DFT results

1. tetragonal As1 Cu1 P1 Y1 (#129): LDA DOS near EF (about ±0.4 eV) 0.197 states/eV per atom
2. Mg2Zn3Te5 (Imm2), (100) surface, 4.4 Å film: GGA-PBEsol CBM depth below vacuum 3.02 eV